Calculated properties

Q: What does DLPNO-CCSD(T)/CBS//B3LYP-D4 plus ωB97M-V/SMD solvation give for Si-O bond breaking by F⁻(aq) in a cluster model of hydrogen silsesquioxane (SiH₂(OSiH₃)-OSiH₃) (3 additional explicit water molecules, 1 M etchant, associative mechanism) (remark: this method missed its lab check; rough, as its top isn't a saddle)?
A: The activation free energy at 25 °C (largest rise from the reactants or any earlier minimum) is 71.0 kJ/mol and the log10 of the pseudo-first-order Eyring rate constant per bond in s⁻¹ at 25 °C and 1 mol/L etchant is 0.4.

Q: What does r2SCAN ΔSCF give for a Zn atom (with a share of the trapped electrons; neighbours O at 2.00, 2.02 and 2.03 Å; nearest metal Ga at 2.46 Å; 1.57 Å from the defect) at an O vacancy (charge 0; the missing O was bonded to 1 In, 1 Ga and 1 Zn; nearest metals Ga at 1.4 Å, Zn at 1.6 Å, In at 2.1 Å, Zn at 3.3 Å and Zn at 3.4 Å) in amorphous multicomponent oxide with In, Ga and Zn cations in a mole ratio of 5:1:3 (remark: not checked against measurements; a learned potential made the glass)?
A: The Zn 2p chemical shift in binding energy, referenced to the average of all Zn sites in the defect-free film is 0.02 eV.

Q: What does RPBE give for C substituting for Si at the Σ9 (221)[1-10] symmetric tilt grain boundary in fluorite CoSi2 (0.79 solute atoms per nm²) (remark: not checked against measurements)?
A: The lowest segregation energy relative to the same kind of site in bulk CoSi₂ (negative if bound) is -1.10 eV.

Q: What does rev-vdW-DF2 give for an ordered monolayer of the phosphonic acid C6H7O3P (R-PO(OH)2 → RPO3H* + H*, R = phenyl, H* on a surface anion) on bare AlN(10-10) surface (3.24 molecules/nm², 1 per cell) (remark: not checked against measurements; protons moved, so the layer isn't quite the equation's product)?
A: The SAM formation energy per molecule vs the unfunctionalized surface and gas-phase precursor (negative if exothermic) is -6.78 eV and the grafting energy per unit area from the vapour onto the ungrafted surface (negative = favourable) is -22.0 eV/nm².

Task: estimate the r2SCAN meta-GGA result for an additional B atom in a-Ti₃₇Al₂₇C₃₆ (in one cell, at the most stable site, with nearby atoms C 1.53, C 1.68, Ti 2.23, Ti 2.32, Ti 2.38, Ti 2.40, Ti 2.41, Ti 2.54, Ti 2.66 Å away) (remark: a most stable site has a host atom moved to another place, and a lower one may have been missed; a learned potential made the glass).
Answer: QTAIM charge on B 0.15 e, partial atomic volume Ω_B (rough estimate) 4.0 Å^3 and maximum host-atom displacement (C atom) 2.07 Å

Task: estimate the r2SCAN meta-GGA result for Zn-on-Hf substitutional defect near the amorphous HfO₂/amorphous In₃GaZn₂O₈ heterointerface (0.9 Å into amorphous HfO₂ from interface 2, site bonded to 8 O, E_F at the VBM of amorphous In₃GaZn₂O₈, vs hcp Zn and hcp Hf) (remark: one site in one model; includes a wider rearrangement of the stack; not checked against measurements).
Answer: ΔE_f, charge state +1 9.08 eV and ΔE_f, charge state 0 9.23 eV

Task: estimate the HSE06 hybrid DFT result for an N vacancy near the interface of HfO2 on GaN(0001) (6.2 Å into the GaN from interface 2, the N face, (000-1), of GaN against HfO2, at a site bonded to 4 Ga) (remark: one site in one model; shallow levels aren't counted).
Answer: stable defect charge at E_F − E_V = 0, with E_V that of GaN 3 e and q (E_F at GaN CBM) -1 e

Task: estimate the optB88-vdW//rev-vdW-DF2 result for the splitting of Al(CH₂CHCH₂)(C₂H₅)* into Al(C₂H₅)* and CH₂CHCH₂* on the Ni₂Al₃(10-11) surface with aluminum as the outermost layer (remark: the same calculation in rev-vdW-DF2 missed its lab check; the saddle has no imaginary mode on a rigid slab).
Answer: activation energy from the adsorbed reactant 0.02 eV

Task: estimate the r2SCAN+rVV10//rev-vdW-DF2 result for Ni(CO)₄ adsorbed on Ni-terminated δ-Ni₂Si(100) (axes b < a < c) precovered with 3.8 Cl per nm² (slab cell with a surface area of 1.05 nm²) (remark: the same calculation in rev-vdW-DF2 missed its lab check on clean surfaces; the layer rearranges into a higher form than its reference, and a lower one may exist; it may split as it lands; an adsorbed state may be short-lived).
Answer: ΔE_ads relative to the clean surface (positive = weaker adsorption) 0.02 eV

Task: estimate the r2SCAN meta-GGA result for an O atom (neighbours Zn at 2.05 Å (which has 4 O), In at 2.11 Å (4 O), Zn at 2.14 Å (5 O), Zn at 2.14 Å (5 O); 2.36 Å from the defect) at an O vacancy with one H 4.6 Å away (charge -1; as H on metal; the missing O was bonded to 3 In and 1 Zn; the metals nearest to the vacant site are In at 1.7 Å, In at 2.3 Å, In at 2.5 Å, In at 2.5 Å and Zn at 3.5 Å) in amorphous In-Zn oxide (In:Zn = 1:1) (remark: such values missed their lab check; a learned potential made the glass; it may ionize in a larger cell; metals trap two of the electrons, and in HSE06 such forms are almost never as stable as charge +1).
Answer: ¹⁷O C_Q -3.38 MHz and quadrupolar asymmetry parameter η_Q 0.71

Task: estimate the RPBE//rev-vdW-DF2 result for SiH₂I₂ adsorbed on Si-terminated PtSi(011) (axes b < a < c) with 5.1 F per nm² adsorbed beforehand (slab cell with a surface area of 1.58 nm²) (remark: the same calculation in rev-vdW-DF2 missed its lab check on clean surfaces; it may split as it lands; it binds differently on the clean surface).
Answer: ΔE_ads relative to the clean surface (positive = weaker adsorption) 0.15 eV

Task: estimate the DFT (PBEsol) result for a foreign Ru atom on the (111) crystal face of rhodium [#225] (Ru substituting for a surface-layer Rh atom at the foot of the close-packed B-type step (triangular microfacet) on unreconstructed vicinal (332), terrace width 12.3 Å, one Ru per 8.0 Å of step).
Answer: magnetic moment on the Ru atom 0.0 μB

Q: What does r2SCAN + T-matrix and Boltzmann transport give for manganese on the tin site in rutile tin dioxide (neutral defect with 3 unpaired electrons, concentration 1 × 10²⁰ cm⁻³, directionally averaged) (remark: this method missed its lab check; leaves out scattering by the defect's spin or reorientation)?
A: The 300 K lattice thermal conductivity with phonon MFPs boundary-limited to 20 nm is 10.9 W/m-K, the 300 K lattice thermal conductivity with phonon MFPs boundary-limited to 100 nm is 20.4 W/m-K and the 300 K lattice thermal conductivity with phonon MFPs boundary-limited to 1000 nm is 32.3 W/m-K.

Q: What does r2SCAN+rVV10 give for the reaction In(CH3)3(g) → In(CH3)2* + CH3* (dissociative adsorption; In(CH3)2 goes to the As atom and CH3 to the Ga atom) at two top atoms that face each other across a trough (bare Ga and bare As) on clean GaAs(110) (1.35 nm² cell) (remark: this method missed its lab check on barriers; a lower path may exist; no saddle was found; the barrier from the intact adsorbed state is unknown)?
A: The energy barrier measured from the start of the path is 0.00 eV.

Q: What does ωB97X-D3(BJ) give for the vapor-phase ligand metathesis of VCl₄ with AlH(CH₃)₂ giving VHCl₃ and Al(CH₃)₂Cl?
A: The 298 K reaction entropy at 1 bar is 28.6 J/(mol K) and the zero-point energy correction to the reaction enthalpy is 0.7 kJ/mol.

Task: estimate the RPBE ΔSCF on r2SCAN+rVV10 geometries result for an S atom (in OS; bonded to O, and to O and Ir of the surface) of reacted SOCl2 (split into ClOS (on Ir and O) and Cl (on Ir)) on p(2×2)-O/Ir(111) (0.25 ML, fcc hollow) (surface concentration Γ = 0.98 nm⁻²) (remark: other products may be lower).
Answer: S 2p3/2 core-level binding energy (CLBE, Fermi-level reference, aligned to one measured peak) 165.26 eV